DFT results

Within MACE-MPA-0 (machine-learned potential), In3Au [No. 123] (remark: doubtful: it relaxed to a cell whose proportions differ from the given one's by over 8%) is found to have a volume of 24.6 Å^3/atom.